When a Ga vacancy near the interface of Al2O3 on As-terminated In0.5Ga0.5As(001) (5.4 Å into the In0.5Ga0.5As from interface 1, the upper As-terminated (001) face of In0.5Ga0.5As against Al2O3) is calculated with r²SCAN (remark: one site in one model; a metastable level in HSE06; the defect moves or rebonds away from this site; the same calculation in HSE06 missed its lab check), the transition level above valence band of In0.5Ga0.5As (0/-1) is 0.19 eV.